DFT results

According to PBE0, fluorite-type mercuric fluoride has a bandgap calculated with the PBE0 hybrid functional of 3.63 eV.